crystal & space group & system & method & remark & result \\
\hline
Hf0.5Zr0.5O2 (polar orthorhombic Pca2₁) doped with Al on 6.25% of the cation sublattice and charge-balanced by vacancies on 1.56% of O sites & - & (111) film at -2% biaxial strain, one quasi-random Hf15Zr15Al2O63 cell, single domain, axis 1 the long one and 3 along the polarization as counted from fluorite & r2SCAN+rVV10 & not checked against measurements; the polar phase is strongly distorted & second-order elastic constant C44 20 GPa; second-order elastic constant C55 47 GPa; second-order elastic constant C66 56 GPa \\
Ce-doped polar orthorhombic HfO2 (Pca2₁) with Ce on 9.38% of cation sites & - & stress-free, one quasi-random Hf29Ce3O64 cell, uniform polarization reversal with oxygen crossing the cation planes, through Pbcm & HSE06 on r2SCAN+rVV10 geometries & not checked against measurements & energy barrier for polarization reversal 192.7 meV per formula unit \\
α-cristobalite SiO2(101) surface with 4.9 single silanol groups per nm² & - & O atom (in C6H19AlHfN3O2; bonded to H and Al; accepting an H bond from O) of the adsorbed product of the step Al-O-H* + Hf(NMe2)4 → Al-O-Hf(NMe2)3* + HNMe2 (earlier: AlMe3 monomer binds at O-H and loses Me as CH4, then H2O replaces the grafted group's Me with OH, releasing CH4 (twice)), coverage 0.61 per nm² & PBEsol ΔSCF on r2SCAN+rVV10 geometries & its lab check passed, but had no case like this; the product may have lower forms & O 1s core-level binding energy (CLBE, from the surface's pre-adsorption vacuum level, aligned to one measured peak) 537.95 eV; ΔBE(O 1s) vs. the substrate peak 0.01 eV \\
dissociative electron capture by gaseous SiBr2I to give SiBrI + Br⁻ & - & - & CCSD(T)//ωB97X-D3(BJ) & not checked against measurements & minimum energy thermochemically required for the reaction at 0 K -1.10 eV \\
single N atom inserted into amorphous WN & - & in one cell, at the most stable site, with nearby atoms W 2.00, W 2.09, W 2.17, W 2.23, W 2.33 Å away, without zero-point energy & PBEsol on rescaled r2SCAN geometries & not checked against measurements; a cell of the glass isn't fully settled; a learned potential made the glass & solution energy E_sol at the lowest-energy site (per atom, referenced to N2 gas) -0.88 eV \\
bare (0001)-oriented ruthenium surface & - & ordered monolayer of the phosphonic acid C12H24F3O3P (R-PO(OH)2 → RPO3H* + ½ H2, R = 12,12,12-trifluorododecyl), 3.97 molecules per nm², 1 per cell & BEEF-vdW on rev-vdW-DF2 geometries & not checked against measurements & ΔE_rxn per molecule (vs uncoated surface + gas, negative if favourable) -2.35 eV; WF of the uncoated surface 5.23 eV \\
c-Si & - & defect pair of a C interstitial and a substitutional Ge impurity (C_i–Ge_Si), charge 0, Cs symmetry, atom: the defect's C, with 3 Si as neighbours & r²SCAN & - & highest single-atom vibrational wavenumber with all other atoms frozen 871 cm⁻¹; middle principal Einstein frequency of the atom with the rest of the lattice held fixed 821 cm⁻¹; Einstein wavenumber along the softest principal axis (all other atoms fixed) 192 cm⁻¹ \\
Ir(EtCp)(chd) adsorbed on Ir(111) precovered with 1.2 (EtCp) per nm² & - & 1.61 nm² cell, chd: 1,3-cyclohexadiene & rev-vdW-DF2 & - & net Bader charge of the adsorbate 0.09 e; ΔΦ (after minus before adsorption) -0.32 eV; highest adsorbate normal-mode frequency (harmonic approximation) 3157 cm⁻¹ \\
Al(CH3CH(CH2)CH3)(CH3)(ad) dissociation to Al(CH3)(ad) + CH3CH(CH2)CH3(ad) over Al3Ta(110) (Al termination) & - & - & r2SCAN+rVV10//rev-vdW-DF2 & the same calculation in rev-vdW-DF2 missed its lab check; no saddle was found on the path; the top lies below the separated reactants or products & proposed-path barrier height above the adsorbed initial state 0.13 eV \\
In-Ga-Zn oxide (amorphous, 3:1:2 metal atomic ratio) & - & 24 Zn atoms, defect-free, quenched sample 5 & r²SCAN & not checked against measurements; a learned potential made the glass & standard deviation of the initial-state Zn 1s core-level shift across atoms 0.26 eV; minimum initial-state Zn 1s binding energy shift relative to the mean -0.69 eV; ΔBE_max(Zn 1s) (initial-state approximation, referenced to the site average) 0.63 eV \\
wurtzite Al0.75Sc0.25N with Hf on 12.5% of the cation sites and compensating vacancies on 4.17% of the cation sites & - & stress-free, one quasi-random Al28Sc12Hf6N48 cell & HSE & this method missed its lab check & calculated band gap (counting any defect levels) 3.8 eV \\
charge-compensated Sm-doped tetragonal HfO2 (P42/nmc) with Sm on 6.25% of cation sites and vacancies on 1.56% of O sites & - & stress-free, one quasi-random Hf30Sm2O63 cell & r²SCAN & the same calculation in r2SCAN+rVV10 missed its lab check; the tetragonal cell is distorted, and is tetragonal only on average & mean static dielectric constant at fixed strain 35.4; smallest principal component of the clamped static dielectric tensor 23.9; intermediate principal static dielectric constant (strain-clamped) 37.1; highest principal static k value at fixed strain 45.2 \\
amorphous In-Zn oxide (In:Zn = 1:3) & - & In atom (bonded to 4 O; to 5 O without the defect; 2.62 Å from the defect) at an O vacancy (charge +2; the missing O was bonded to 1 In and 3 Zn; nearest metals Zn at 1.9 Å, In at 2.6 Å, Zn at 2.7 Å, Zn at 2.7 Å and Zn at 3.1 Å) & HSE06 on r2SCAN geometries & such values missed their lab check, which had only other elements; a learned potential made the glass & ¹¹⁵In C_Q 265 MHz \\
hydroxylated m-ZrO2(-111) slab carrying 4.5 bridging OH per nm² & - & inhibitor layer of (dimethylamino)trimethylsilane (bound by SiMe3(NMe2) + H* → SiC3H9* + C2H7N), 1.33 nm² cell, 0.8 molecules per nm² & r2SCAN+rVV10 & - & θ_vdW 0.25; D_max of the openings in the layer 7.5 Å; average height of each molecule's highest atom above the surface 3.6 Å \\
In-Ga-Zn oxide (amorphous, 1:3:6 metal atomic ratio) & - & Zn atom (with a share of the trapped electrons; neighbours O at 1.98, 2.04 and 2.08 Å; nearest metal Zn at 2.71 Å; 1.64 Å from the defect) at an O vacancy (charge 0; the missing O was bonded to 1 In and 2 Zn; nearest metals Zn at 1.6 Å, Zn at 1.7 Å, In at 1.9 Å, Zn at 3.0 Å and Zn at 3.0 Å) & r2SCAN ΔSCF & not checked against measurements; a learned potential made the glass & Zn 2p XPS binding energy shift vs. the mean over Zn atoms in the defect-free film 0.32 eV \\
monoclinic HfO2 & No. 14 & Ni dopant on a Hf site (Ni_Hf), in its lowest form at each charge & HSE & the spin is unsure; the supercell may bias an open shell's anisotropy; not checked against measurements & rate of change of formation energy with (001) in-plane biaxial tensile strain at charge 0 100 meV/%; dE_f/dε (uniaxial stress ∥ [100], tensile ε > 0, q = 0) -2 meV/% \\